orthorhombic Sc2SiS in No. 63 by r²SCAN → mean interband ε2 from 800 to 2500 nm 23